According to vdW-DF2, MnAgIn2S4 (space group I-42m) has a magnetization M of 0.52 μB per atom.
According to MS-B86bl, a (100) slab of vanadium bismuth oxide VBiO3 (space group Pnma) (11.2 Å thick film) has a magnetization M of 0.40 μB per atom.
According to r²SCAN, NiPt2Ag5 (space group Cmmm) has a magnetization M of 0.13 μB per atom.
According to GGA-PBEsol, a (110) slab of chromium iron silicide CrFeSi (space group F-43m) (5.6 Å thick film) (remark: doubtful) has a magnetization M of 0.48 μB per atom.